Computed values

According to HSE06, the N_{O}–Li_{Ga} complex in monoclinic Ga2O3 (charge +1, spin 1, on the Ga site with 4 O at a mean 1.84 Å and the O site with 3 Ga at a mean 1.91 Å, about C1 symmetry) (remark: such values missed their lab check; not corrected for spin contamination) has a zero-field splitting D (spin-spin part only) of 40075 MHz and a size of the zero-field splitting E (spin-spin part only) of 162 MHz.
According to DD-PBE0 on HSE06 geometries, the Mg_{Zr}–C_{O} complex in monoclinic ZrO2 (P2_1/c) (q = 0, S = 1, 3-coordinate O site, mean O–Zr distance 2.09 Å, near-C1 symmetry) (remark: such values missed their lab check; not corrected for spin contamination; values under 150 MHz may be the supercell's) has a zero-field splitting D (spin-spin part only) of 15615 MHz and a size of the zero-field splitting E (spin-spin part only) of 126 MHz.